{"compound": "Ni₂InO₄(311) surface", "space_group": "No. 227", "method": "DFT (r2SCAN)", "γ_surf [J/m2]": 1.17}
{"compound": "PZT 50/50 (Pb₂ZrTiO₆)", "space_group": "No. 225", "system": "(100)-oriented surface", "method": "DFT (r2SCAN)", "remark": "perhaps lowered by a distortion", "γ_surf [J/m2]": 0.94}
{"compound": "HoSeF(301) surface", "space_group": "No. 62", "method": "r²SCAN+rVV10", "γ_surf [J/m2]": 0.87}
{"compound": "BaRhSn₄(100) surface", "space_group": "No. 51", "method": "DFT (r2SCAN)", "γ_surf [J/m2]": 0.18}
{"compound": "FeCo₁₀B₃(111) surface", "space_group": "No. 225", "method": "DFT (r2SCAN)", "γ_surf [J/m2]": 2.44}
{"compound": "InAlTe₃(021) surface", "space_group": "No. 9", "method": "DFT (r2SCAN)", "γ_surf [J/m2]": 0.37}
{"compound": "Ca₂BiF(111) surface", "space_group": "No. 129", "method": "r²SCAN+rVV10", "γ_surf [J/m2]": 0.60}
{"compound": "Pb₂MgUO₆(010) surface", "space_group": "No. 14", "method": "DFT (r2SCAN)", "γ_surf [J/m2]": 0.65}
{"compound": "InSnBr₃(112̄3) surface", "space_group": "No. 161", "method": "r²SCAN+rVV10", "γ_surf [J/m2]": 0.17}
{"compound": "Zr₂Co(321) surface", "space_group": "No. 140", "method": "DFT (r2SCAN)", "γ_surf [J/m2]": 1.94}
{"compound": "In3AsSe3", "space_group": "Cm", "system": "(010) surface", "method": "r²SCAN+rVV10", "γ_surf [J/m2]": 0.55}
{"compound": "V₄Si₂C(001) surface", "space_group": "No. 55", "method": "DFT (r2SCAN)", "γ_surf [J/m2]": 2.83}
{"compound": "HoPt₄B(0001) surface", "space_group": "No. 191", "method": "DFT (r2SCAN)", "γ_surf [J/m2]": 1.59}
{"compound": "Sc₂Fe₃Al(112̄0) surface", "space_group": "No. 166", "method": "DFT (r2SCAN)", "γ_surf [J/m2]": 1.95}
{"compound": "K2LiVO4", "space_group": "C2/m", "system": "(111) surface", "method": "DFT (r2SCAN)", "γ_surf [J/m2]": 0.39}
{"compound": "chalcopyrite BeSnAs₂(101) surface", "method": "r²SCAN+rVV10", "γ_surf [J/m2]": 0.98}
{"compound": "Ga₃O₃(AsO₄)", "space_group": "No. 160", "system": "(022̄1)-oriented surface", "method": "DFT (r2SCAN)", "remark": "may be polar", "γ_surf [J/m2]": 1.33}
{"compound": "AlTa₄Te₈(100) surface", "space_group": "No. 216", "method": "DFT (r2SCAN)", "γ_surf [J/m2]": 0.31}
{"compound": "Li₃AgS₂(011) surface", "space_group": "No. 72", "method": "DFT (r2SCAN)", "γ_surf [J/m2]": 0.60}
{"compound": "Hf₄CdZn(131) surface", "space_group": "No. 65", "method": "DFT (r2SCAN)", "γ_surf [J/m2]": 1.80}
{"compound": "Ta₃Nb₃Sn₂(101̄4) surface", "space_group": "No. 155", "method": "DFT (r2SCAN)", "γ_surf [J/m2]": 2.02}
{"compound": "TaV4Tc3", "space_group": "Im-3m", "system": "(110) surface", "method": "DFT (r2SCAN)", "γ_surf [J/m2]": 3.05}
{"compound": "Hf2Sn", "space_group": "P63/mmc", "system": "(10-10) surface", "method": "r²SCAN+rVV10", "γ_surf [J/m2]": 1.94}
{"compound": "NaCl-type barium oxide(100) surface", "method": "DFT (r2SCAN)", "γ_surf [J/m2]": 0.39}